Calculated properties

Ga₄SeS₃, nanosheet, -1.6% in-plane uniaxial strain perpendicular to the shortest lattice vector by DFT-PBEsol (remark: doubtful) => ionisation energy 6.19 eV
AlBCO, sheet by DFT (LDA) (remark: doubtful) => ionisation energy 4.73 eV
BiSbSe₃, nanosheet by DFT-PBE (remark: doubtful) => ionisation energy 5.65 eV
HfSnSeS₃, nanosheet, +1.6% in-plane uniaxial strain perpendicular to the shortest lattice vector by revPBE => ionisation energy 6.39 eV
In2SeS, sheet, +4.8% uniaxial strain along a shortest lattice vector by vdW-DF-cx (remark: doubtful) => ionisation energy 6.14 eV
Hf₃ZrSe₄Te₄, nanosheet, +3% in-plane biaxial strain by DFT-PBEsol (remark: doubtful) => ionisation energy 4.95 eV
VPO3, sheet by DFT-PBEsol (remark: doubtful) => ionisation energy 5.00 eV
InS (indium(II) sulfide), nanosheet, +0.5% in-plane biaxial strain by DFT (r2SCAN) => ionisation energy 5.97 eV